Calculated properties

* Ge(100)-(2×1) surface made up of H–Ge–Ge–SH dimers with all SH groups on one side of the row, band of the symmetric C-H stretch of CH3 bonded to Si (3 modes per cell) at the reacting site after the step S-H* + SiMe3(NMe2) → S-SiMe3* + HNMe2, A_cell = 1.3 nm²: DFT-PBEsol (remark: not checked against measurements; the product may have lower forms) IIR per cell (E ⊥ surface) 4.5 km/mol
* c-boron monoarsenide, H at an interstitial site, defect charge -1, point group C3v: PBEsol at r²SCAN's lattice defect bond length d_H-B from a single-k-point calculation in the 64-site supercell 1.238 Å
* diffusion of the interstitial H along the Σ13 (510)[001] symmetric tilt grain boundary in diamond-cubic Si, charge state of the defect: 0: DFT-r2SCAN (remark: not checked against measurements; a filled level lies in the conduction band, so the defect's own charge may not be the cell's) lowest-direction migration energy relative to bulk 0.26 eV, migration barrier in the easiest direction minus the bulk's, plus the segregation energy -0.48 eV
* gallium(III) antimonide in F-43m, no. 216, phosphorus on the antimony sublattice at the Ga-core 30° Shockley partial dislocation, Burgers vector 1/6⟨112⟩, line along ⟨110⟩, glide plane (111), core structure: glide set, with its core atoms paired along the line, one defect per 17.3 Å of line: DFT-r2SCAN (remark: this method missed its lab check in Si) binding energy to the dislocation in charge state 0 (positive = attractive) 0.20 eV
* gas-phase dissociation Zr(NHMe)(NMe2)3 → Zr(NHMe)(NMe2)2 + NMe2: r²SCAN-D4//ωB97X-D3(BJ) (remark: not checked against measurements) bond dissociation energy (BDE) at 0 K 3.47 eV
* β-Si3N4(0001) with NH2 and NH coverages of 6.0 and 6.0 nm⁻², band of the Si-N stretch of NH2 bonded to Si (one mode per cell) at the reacting site after the step N-H* + SiMe2(NMe2)2 → N-SiMe(NMe2)2* + CH4, A_cell = 1.5 nm²: r²SCAN+rVV10 (remark: such values missed their lab check in r2SCAN+rVV10; the product may have lower forms) vibrational frequency in the harmonic approximation 849 cm-1, harmonic wavenumber after deuteration (H → D) 812 cm-1
* reaction Ni(Cp)* → Ni* + (Cp)* on Al-terminated Ni2Al3(10-11): harmonic transition-state theory on rev-vdW-DF2 (remark: this method missed its lab check on barriers; a much lower path may exist) log10 of the forward rate constant in s⁻¹ at 200 °C -2.2, log10 of the forward rate constant in s⁻¹ at 300 °C 0.2, log10 of the forward rate constant in s⁻¹ at 400 °C 1.9, log10(k_rev/s⁻¹) at 300 °C, per site at unit coverages 6.9
* adsorbate-free rutile-type SnO2(110), ordered monolayer of the carboxylic acid C12H24O2 (R-COOH → RCOO* + H*, R = undecyl, H* on a surface anion), packing density 2.33 molecules/nm², 1 per supercell: optB88-vdW on rev-vdW-DF2 geometries (remark: this kind of calculation missed its lab check; sensitive to the slab's thickness; such changes were mostly too negative) vacuum level shift ΔE_vac on coating, excluding band bending -1.97 eV
* HfZrO4 in Pc, S on O's site, on the O site with 2 Hf + 1 Zr neighbours at a mean 2.11 Å, net spin 1 μB at charge +3 and 0 μB at charge +2, in a metastable form at charge +3: DFT-HSE06 (remark: one charge is never the lowest (negative U); such values missed their lab check) ΔE_rel at q = +3, initial geometry q = +2 0.88 eV, dimensionless Huang–Rhys coupling constant S for the defect relaxing in charge state +3 from its charge +2 geometry 26, effective vibrational energy ħΩ of the charge +3 state along the +3/+2 configuration coordinate 26 meV, ΔE_rel at q = +2, initial geometry q = +3 1.31 eV, dimensionless Huang–Rhys coupling constant S for the defect relaxing in charge state +2 from its charge +3 geometry 39, effective vibrational energy ħΩ of the charge +2 state along the +3/+2 configuration coordinate 29 meV
* interstitial H in amorphous In-Ga-Sn-Zn oxide (In:Ga:Sn:Zn = 2:1:1:2), charge +1, as a hydroxyl whose O is bonded to Zn at 2.10 Å, Zn at 2.11 Å, In at 2.25 Å, with the next O 1.95 Å from H: DFT-r2SCAN (remark: a learned potential made the glass; this method's wavenumbers just missed their lab check) ν_O-H (harmonic) 3532 cm-1, oxygen–hydrogen bond length 0.975 Å, H Bader charge 0.58 e
* an N vacancy with added H near the interface of Si3N4 on the polar faces of Al0.25Ga0.75N, 1.2 Å into the amorphous Si3N4 from interface 1, the metal face, (0001), of Al0.25Ga0.75N against Si3N4: DFT-HSE06 (remark: one site in one model; a metastable level; the glass itself may hold the carrier; the passivant doesn't stay bonded at the defect; its depth differs with its charge; this method missed its lab check) Et − Ev (+4/+3), Al0.25Ga0.75N 0.85 eV
* zinc(II) selenide in F-43m, no. 216, In_Zn substitutional defect at a 30° Shockley partial with Zn core, Burgers vector 1/6⟨112⟩, line along ⟨110⟩, glide plane (111), core structure: glide set, unreconstructed, one defect per 16.0 Å of line: HSE06 on r²SCAN geometries (remark: not checked against measurements) ground-state charge of the core-segregated defect with EF at the middle of the band gap -1 e, most stable charge state in the bulk with the Fermi level at mid-gap 1 e